[r2SCAN] LiTi4N5 in C2/m: net spin moment = 0.00 μB/atom
[r2SCAN] Be2PbSiAs4 in I-4 (remark: without scattering by electrons): r2SCAN-BTE κl ∥ a at 300 K = 24.00 W/m·K, component of the lattice thermal conductivity tensor along b at 300 K (DFT-r2SCAN, BTE) = 24.00 W/m·K, lattice thermal conductivity along the c axis at 300 K (BTE, r2SCAN) = 19.61 W/m·K, κL (avg., isotopically pure, 300 K, r2SCAN-BTE) = 22.64 W/m·K, largest eigenvalue of κ_lat (r2SCAN, phonon BTE, T = 300 K) = 24.00 W/m·K
[derived from HSE06, and from the Bethe-Salpeter equation (on r2SCAN's bands, from G0W0's gap), with any spin-orbit correction] aragonite-type NdBO₃: optical gap (first bright exciton, SOC-corrected) = 6.84 eV
[HSE06] PrAsO4 in I41/amd (remark: 4f levels left out): calculated minimum direct band gap = 6.07 eV, calculated SOC-corrected band gap = 6.06 eV
[r2SCAN+U] Mg3MnO4 in I4/mmm, (100) surface: γ_surf = 0.97 J m-2
[r2SCAN, from the Fermi surface] V₂B in No. 140: mean plasma frequency = 4.08 eV
[r2SCAN, with independent particles] TiNb₂C₃ in No. 164: imaginary part of the film's refractive index at 365 nm = 2.54, optical constant n of the film at a wavelength of 365 nm = 3.86
[Boltzmann equation in PET-MAD, on a structure that the potential relaxed and DFT didn't] Ca₄HgSe₅ in No. 160, temperature: 300: mean lattice thermal conductivity κL at 300 K (BTE, machine learning potential) = 1.61 W/m·K, κL along the highest-κL direction (BTE, MLIP, 300 K) = 2.07 W/m·K, lowest principal lattice thermal conductivity (LTC) at 300 K from a phonon BTE calculation with a machine learning potential (MLP) = 0.68 W/m·K, lattice thermal conductivity anisotropy ratio κ_max/κ_min at 300 K (BTE, machine-learned potential) = 3.06, isotropic average of κl at 300 K in the absence of isotopic disorder (MLFF-based Boltzmann transport calculation) = 1.63 W/m·K, mean relative phonon linewidth at 300 K (BTE, machine-learning potential) = 4.07 %
[r2SCAN] Al₁₁O₁₅N (110) in No. 1 (remark: may be polar): γ_surf = 1.86 J m-2
[r2SCAN] Ho4PtCu3 in Pm: crystal density = 10.34 g/cc, E_compound − E_competing phases = -5 meV/atom, total DOS at the Fermi energy = 0.50 per eV per atom
[r2SCAN+rVV10] Pd₇InGa₂ in No. 139: calculated band-gap energy = 0.00 eV
[HSEsol] ordered Mg₀.₇₅Cd₀.₂₅S in No. 215: ε_inf = 4.14, frequency of the softest optical mode at the Brillouin-zone center = 83 cm⁻¹, maximum zone-center phonon frequency with LO-TO splitting = 417 cm⁻¹
[r2SCAN+U with the gap of HSE06, with independent particles] double perovskite La₂NiTiO₆: imaginary part of the film's refractive index at 365 nm = 0.00, optical constant n of the film at a wavelength of 365 nm = 2.37
[G0W0 with spin-orbit coupling] AlNbO₄ in No. 13: calculated band-gap energy = 5.33 eV
[HSE06+D3] RbKTe in No. 129: calculated band-gap energy = 2.81 eV
[r2SCAN] antiperovskite Ce3AlN in Pm-3m: incompressibility = 62 GPa
[r2SCAN+rVV10] Cs₂Sb₃Te₆ in No. 12: heat of formation = -0.46 eV/atom
[r2SCAN+rVV10, with independent particles] Ta₂TeSe₂ in No. 11: imaginary part of the film's refractive index at 365 nm = 1.80, optical constant n of the film at a wavelength of 365 nm = 3.26
[PBEsol] Hf4N3 in R-3m: net spin moment = 0.00 μB/atom
[HSE06] HgTeSe₂ in No. 138 (remark: without spin-orbit coupling): calculated band-gap energy = 0.00 eV
[r2SCAN] Ca₃TeO₆ in No. 14: r2SCAN-BTE κl ∥ a at 300 K = 3.23 W/m·K, component of the lattice thermal conductivity tensor along b at 300 K (DFT-r2SCAN, BTE) = 3.41 W/m·K, lattice thermal conductivity along the c axis at 300 K (BTE, r2SCAN) = 3.42 W/m·K, thermal-conductivity-weighted median phonon mean free path at 300 K from r2SCAN BTE calculations = 26.2 nm, κL (avg., isotopically pure, 300 K, r2SCAN-BTE) = 3.30 W/m·K, four-phonon scattering rate of heat-carrying phonons normalized to their total rate at 300 K (Boltzmann equation, r2SCAN functional) = 16.4 %
[r2SCAN] high-pressure clinoenstatite (MgSiO₃) in No. 15: shear modulus μ = 84 GPa, Young's modulus E = 205 GPa [experiment: MgSiO3 (perovskite, Pnma): shear modulus = 184 GPa (isotropic aggregate value); MgSiO3 (phase not stated): Young's modulus = 90 GPa (ceramic)]
[r2SCAN+rVV10] HgCd₂S₃ in No. 9: heat of formation = -0.59 eV/atom
[r2SCAN+U+rVV10, with HSE06's ε∞] Gd₂W₄O₁₅ in No. 2: maximum zone-center phonon frequency with LO-TO splitting = 994 cm⁻¹, combined spectral width of the hyperbolic regions = 606 cm⁻¹